DFT results

r2SCAN+rVV10 on r2SCAN geometries run on α-quartz SiO2(0001) with 9.7 geminal silanols per nm² plus 2.8 HF per nm², one impact of a neutral 50 eV Ar atom, incident along the normal, on a line that passes 1.49 Å from H 2.4 Å above the top and 1.65 Å from O 1.6 Å above the top, slab at 0 K (remark: not checked against measurements; a longer run might end differently; one trajectory, not a mean) finished: irreversible energy change: relaxed slab with the Ar and all ejecta at rest, over the untouched slab and the free projectile = 2.35 eV